Simulation summary

Task: estimate the r2SCAN result for intermetallic CaNi2Sn2 (I4/mmm).
Answer: average Bader volume of Ca 14.8 Å^3, average Bader volume of Ni 17.1 Å^3 and average Bader volume of Sn 26.2 Å^3

Q: What does r2SCAN give for Hf2CoIr2CuGa2 (P-4m2)?
A: The abs(m_spin) on Co (SOC) is 1.57 Bohr magnetons.

Task: estimate the r2SCAN+rVV10 result for YPTeSe3 (P-1).
Answer: modulus of rigidity 10.5 GPa, Young's modulus 27.8 GPa, Poisson ratio 0.32, crystallographic density Dx 4.86 g/cm³, incompressibility K 23.2 GPa and AU 3.9

Task: estimate the r2SCAN+U result for Ba8CoNb6O24 (P-3m1).
Answer: number of electrons in occupied 2p states per O atom 5.0 and barycentre of the filled part of the O 2p band referenced to the valence band edge Ev -2.35 eV

Task: estimate the r2SCAN+rVV10 result for W2MoS6 (tungsten molybdenum sulfide) (P3m1).
Answer: electron DOS mass mde 1.6 mₑ, Nc at room temperature 5.2e+19 cm^-3, energy separation to the next conduction band 0.37 eV, mh* 0.90 mₑ, hole density-of-states effective mass 0.84 mₑ and effective DOS Nv (T = 300 K) 1.9e+19 cm^-3

Q: What does r2SCAN give for CaPtSb (calcium platinum antimonide) (Pnma)?
A: The R at λ = 450 nm is 39 %, the R at λ = 550 nm is 36 %, the R at λ = 633 nm is 35 % and the R at λ = 650 nm is 37 %.

Task: estimate the r2SCAN result for BaCu2SiSeS3 (P1).
Answer: bulk/shear modulus ratio 2.41, longitudinal elastic wave velocity (vl) 3.89 km s⁻¹, shear wave velocity 2.01 km s⁻¹, Debye sound velocity vD 2.25 km s⁻¹, θD 236 K and amorphous limit of the lattice thermal conductivity 0.55 W/m·K

Task: estimate the r2SCAN result for Cu4AgZn2 (Immm).
Answer: ε1 at 633 nm -14 and imaginary part of the dielectric function at 633 nm 9.3

Task: estimate the r2SCAN result for intermetallic Ba2Sr5Ca5 (C2/m).
Answer: avg. Bader charge (Ba) 0.53 e, avg. Bader charge (Sr) 0.60 e and avg. Bader charge (Ca) -0.81 e

Q: What does HSE06 give for CsLuCdTe3 (cesium lutetium cadmium telluride) (Cmcm)?
A: The calculated electronic band gap is 2.2 eV.

Task: estimate the r2SCAN+rVV10 result for As2La4SeSn (P2/m).
Answer: ΔHf -1.7 eV per atom

Q: What does r2SCAN give for DyWB4 (dysprosium tungsten boride) (Pbam)?
A: The electron DOS mass mde is 1.6 mₑ, the Nc at room temperature is 5.3e+19 cm^-3, the energy separation to the next conduction band is 0.12 eV, the mh* is 0.36 mₑ, the hole density-of-states effective mass is 1.1 mₑ and the effective DOS Nv (T = 300 K) is 3.1e+19 cm^-3.

Task: estimate the r2SCAN+rVV10 result for CeSeSI2 (C2/m).
Answer: avg. Bader charge (Ce) 1.83 e, avg. Bader charge (Se) -0.24 e, avg. Bader charge (S) -0.56 e and avg. Bader charge (I) -0.51 e

Q: What does r2SCAN give for Mg2SeTe (P4/mmm)?
A: The ΔHf is -1.2 eV per atom.

Q: What does r2SCAN give for Al4Ga2O10 (Pnnm)?
A: The average Bader volume of Ga is 8.8 Å^3, the average Bader volume of Al is 3.4 Å^3 and the average Bader volume of O is 15.0 Å^3.

Task: estimate the r2SCAN+rVV10 result for K2CaSnSe4 (potassium calcium tin selenide) (I-42m).
Answer: number of electrons in occupied 3p states per K atom 6.0, barycentre of the filled part of the K 3p band referenced to the valence band edge Ev -13.03 eV, number of electrons in occupied 5s states per Sn atom 1.2, barycentre of the filled part of the Sn 5s band referenced to the valence band edge Ev -7.30 eV, number of electrons in occupied 5p states per Sn atom 2.1 and number of electrons in occupied 4p states per Se atom 4.9

Q: What does r2SCAN give for intermetallic BaIn4Sn2 (Cmmm)?
A: The crystallographic density Dx is 6.46 g/cm³.

Task: estimate the r2SCAN result for intermetallic CaMgAl (Pmmn).
Answer: V/N 26 Å³/atom

Task: estimate the r2SCAN result for intermetallic La2MgFe2 (Cmmm).
Answer: modulus of rigidity 22.9 GPa, Young's modulus 58.0 GPa, Poisson ratio 0.26, crystallographic density Dx 5.44 g/cm³, incompressibility K 40.4 GPa and AU 0.60

Task: estimate the r2SCAN result for Cs2Pb2Ti2O7 (cesium lead titanium oxide) (P-3m1).
Answer: ab-plane hole mass 3.8 mₑ and hole mass parallel to the c-axis 2.2 mₑ

Task: estimate the r2SCAN result for BiO8Si2Zr (I-4m2).
Answer: bulk elastic modulus 186 GPa

Q: What does r2SCAN give for intermetallic Zr3Pd4Zn2 (C2/m)?
A: The ε1 at 633 nm is -2.2 and the imaginary part of the dielectric function at 633 nm is 16.

Task: estimate the r2SCAN+rVV10 result for C14H14AgClN4O6 (C2/c).
Answer: bulk/shear modulus ratio 1.86, longitudinal elastic wave velocity (vl) 4.45 km s⁻¹, shear wave velocity 2.49 km s⁻¹, Debye sound velocity vD 2.77 km s⁻¹, θD 390 K and amorphous limit of the lattice thermal conductivity 1.2 W/m·K

Q: What does r2SCAN+U give for Cd2MnO8P2 (P-1)?
A: The energy above the convex hull is 21 meV atom⁻¹ and the crystallographic density Dx is 4.67 g/cm³.